According to DFT (r2SCAN), a beta-platinic oxide(100) slab (space group Pnnm) (d_slab = 6.7 Å) has a surface energy of 1.97 J/m2.

At the r2SCAN+D4 level, a Ba2AuN(11-20) slab (space group R-3m) (d_slab = 18.0 Å) shows a surface energy of 0.56 J/m2.

According to DFT (r2SCAN), the (001) surface of Ti6Ru5Ir (space group Immm) (6.5 Å film) has a surface energy of 2.77 J/m2.

At the hybrid DFT (HSE06) level, a rock salt cerium monoxide(001) slab (d_slab = 12.3 Å) (remark: doubtful: it includes the strain energy of another functional's geometry) shows a surface energy of 1.15 J/m2.